First-principles data

| Compound | Symmetry | Method | Energy relative to the composition-weighted average of LiNbO3 and LiTaO3 in their R-3 forms [meV atom⁻¹] |
|---|---|---|---|
| NbTaLi2O6 | No. 146 | DFT (PBE) | 1.588 |